1. the reaction Rh(CH2CHCHCH2)(Cp)* → Rh(cyclo[CCHCHCHCH])(CH2CHCHCH2)* + H* on Rh(211) precovered with 7.9 NH per nm², 1.78 nm² cell: optB88-vdW//rev-vdW-DF2 (remark: the same calculation in rev-vdW-DF2 missed its lab check on clean surfaces' barriers) transition-state energy relative to the adsorbed reactant 0.90 eV, TS energy vs. gas-phase reactant -0.25 eV
2. Si2N2O [Cmc21], N on O's site next to O on N's site, charge +1, spin 1/2, about C1 symmetry, nucleus: N with 2 Si at 1.66 to 1.70 Å, part of the defect and with the most spin: DD-PBE0 on HSE06 geometries isotropic hyperfine parameter A_iso of ¹⁴N 28.8 MHz, nitrogen-14 anisotropic hyperfine parameter (A∥ − a)/2 38.3 MHz, ¹⁴N quadrupole coupling constant e²qQ/h 5.53 MHz, spin density integrated over the atom's Voronoi cell 0.835 electrons
3. a free-standing (100) film of 6 cation layers cut from polar orthorhombic (Pca21) Hf0.5Zr0.5O2, polar axis c, Hf and Zr in alternate planes, 1×2 cell, bare, doped with 1 N for O and 1 F for O per 51 Å² cell, dopants in the outermost cation layer at the face with the lower vacuum level before doping: r²SCAN on r²SCAN+rVV10 geometries (remark: not checked against measurements; the doped film is only metastable) ΔE_sol for host + HF + NH3 → N-doped host + H2O 1.153 eV per N, doping-induced shift in the vacuum-level offset (high-E_vac side minus low-E_vac side, as assigned before doping) 0.38 eV
4. wurtzite BeO, beryllium-vacancy-assisted migration of beryllium-site lithium, path: the lowest for long-range travel within one plane, charge -3: r2SCAN (remark: the pair may not be bound; a rival form or path lies close; not checked against measurements) activation energy for migration under hydrostatic strain, volume change -1.5% 1.686 eV, activation energy for migration under hydrostatic strain, volume change +1.5% 1.707 eV, migration energy at -2% biaxial strain in the (001) plane 1.695 eV, migration energy at +2% biaxial strain in the (001) plane 1.675 eV, Em under [100] uniaxial stress at -1% strain (most favourable orientation) 1.639 eV, Em under [100] uniaxial stress at +1% strain (most favourable orientation) 1.642 eV
5. the gas-phase oxidative addition MoHCp(CO)2 + H2O → MoH2Cp(OH)(CO)2: transition-state theory with Eckart tunneling on PW6B95-D3(BJ)//ωB97X-D3(BJ) (remark: the same calculation in ωB97M-V missed its lab check on rates; may be far slower at low pressure) log10 of the bimolecular rate constant in cm³/(molecule·s) at 100 °C (high-pressure limit) -18.6, log10 of the bimolecular rate constant in cm³/(molecule·s) at 200 °C (high-pressure limit) -17.6, log10 of the bimolecular rate constant in cm³/(molecule·s) at 300 °C (high-pressure limit) -16.9, log10 of the bimolecular rate constant in cm³/(molecule·s) at 400 °C (high-pressure limit) -16.3
6. W(NtBu)2(NMe2)2 adsorbed on Si(100)-(2×1), with one NH2 and one H on each dimer, and every NH2 on the same side of the row, molecularly adsorbed at 0.42 per nm²: HSE06-D3//r²SCAN+rVV10 (remark: not checked against measurements) Ead (negative values indicate attraction to the surface) -0.86 eV
7. reaction SiH4* + Cl* → SiH3* + HCl* on Mo(321) precovered with 7.2 Cl per nm², 1.11 nm² of surface per periodic cell: r²SCAN+rVV10//rev-vdW-DF2 (remark: not checked against measurements; an adsorbed state may be short-lived; it may split as it lands) ΔE of reaction with adsorbates at infinite separation 0.61 eV
8. metathesis reaction ScBr3 + SiH(CH3)3 → ScHBr2 + SiBr(CH3)3 in the gas phase: collision-limit rate theory on ωB97M-V//ωB97X-D3(BJ) (remark: not checked against measurements; no saddle was found, and the real rate may be far lower) log10 of an upper limit on the rate constant (cm³ molecule⁻¹ s⁻¹) at 100 °C in the high-pressure limit -23.2, log10 of an upper limit on the rate constant (cm³ molecule⁻¹ s⁻¹) at 200 °C in the high-pressure limit -20.0, log10 of an upper limit on the rate constant (cm³ molecule⁻¹ s⁻¹) at 300 °C in the high-pressure limit -17.9, log10 of an upper limit on the rate constant (cm³ molecule⁻¹ s⁻¹) at 400 °C in the high-pressure limit -16.4
9. alpha-quartz SiO2 [P3221, trigonal], aluminum–magnesium complex (Al_{Si}–Mg_{Si}), global-minimum configuration found for each charge state: HSE06 (remark: the pair may not be bound; depends on the cell's size; its two charges lie on unlike sites or axes; not checked against measurements) pressure coefficient of the (-1/-2) transition level relative to the valence band maximum -64 meV/GPa, linear pressure coefficient of E_CBM − ε(-1/-2) 169 meV/GPa
10. a-InZnO (In:Zn = 1:5), O atom (bonded to 1 In and 3 Zn; 3.63 Å from the defect) at interstitial H (charge -1; as a hydroxyl; nearest metals Zn at 2.4 Å, Zn at 2.4 Å, Zn at 2.5 Å, Zn at 2.6 Å and Zn at 2.6 Å): r2SCAN (remark: such values missed their lab check; a learned potential made the glass; it may ionize in a larger cell; metals trap two of the electrons, and in HSE06 such forms are almost never as stable as charge +1; includes a lasting rearrangement of the glass) ¹⁷O quadrupolar coupling constant C_Q -2.36 MHz, asymmetry ηQ of the quadrupole coupling tensor 0.45
11. hydroxylated monoclinic ZrO2(-111), with 4.5 bridging OH per nm², band of the rock of CH3 bonded to Si (the higher in wavenumber of 2 such; 3 modes per cell) at the reacting site after the step O-H* + SiMe3(NMe2) → O-SiMe3* + HNMe2, 1.3 nm² cell: PBEsol (remark: such values missed their lab check in r2SCAN+rVV10; the product may have lower forms) intensity-weighted band center in the harmonic approximation 827 1/cm
12. cubic RuAl intermetallic [Pm-3m, cubic], lanthanum diffusion via vacancies, starting from an La_Ru–V_Ru pair, whose minimum-energy arrangement puts La on the Al sublattice: r2SCAN QB(La, TS) from Bader charge analysis 0.79 e, m_La at the TS 0 μB, saddle-point relaxation volume 21.1 Å³, minimum La-Al distance at the transition state 2.83 Å, minimum La-Ru distance at the transition state 2.84 Å
13. gaseous Cu(acac)(PF3), name: (acetylacetonato)(trifluorophosphine)copper: binary-encounter-Bethe (BEB) theory on G0W0 levels//ωB97X-D3(BJ) (remark: not checked against measurements) total EI cross section (10 eV) 0.354 Å², total EI cross section (12 eV) 1.11 Å², total EI cross section (15 eV) 2.76 Å², total EI cross section (20 eV) 7.01 Å², total EI cross section (30 eV) 14.4 Å², total EI cross section (50 eV) 21.7 Å²
14. a-InZnO (In:Zn = 2:1), O atom (bonded to 3 In and 1 Zn; 3.06 Å from the defect) at interstitial H (charge -1; as H on metal; nearest metals In at 1.8 Å, In at 1.8 Å, In at 3.2 Å, In at 3.5 Å and In at 3.6 Å): r2SCAN (remark: such values missed their lab check; a learned potential made the glass; usually not the lowest form at this charge; includes a lasting rearrangement of the glass) ¹⁷O quadrupolar coupling constant C_Q 3.51 MHz, asymmetry ηQ of the quadrupole coupling tensor 0.57
15. amorphous In-Ga oxide (In:Ga = 1:2), Ga atom (bonded to 4 O; 3.88 Å from the defect) at an O vacancy (charge 0; the missing O was bonded to 1 In and 2 Ga; nearest metals Ga at 1.2 Å, In at 2.2 Å, Ga at 2.6 Å, Ga at 2.8 Å and Ga at 3.5 Å): r2SCAN (remark: such values missed their lab check; a learned potential made the glass) ⁷¹Ga NMR quadrupolar coupling parameter C_Q 19.7 MHz, asymmetry ηQ of the quadrupole coupling tensor 0.71
16. (100)-oriented LiF surface, ligand transfer F* + CF3COOH → CF3COO* + HF, which hands CF3COO to a top Li atom (originally bonded to 5 F), simulation cell with a 1.18 nm² cross-section parallel to the surface: ωB97M-V//r²SCAN+rVV10 (remark: r2SCAN+rVV10 missed its lab check on barriers; a lower path may exist; no saddle was found; the barrier may be largely the molecule's release from another site; the ligand ends on another atom) intrinsic activation energy (relative to the adsorbed reactant) 0.89 eV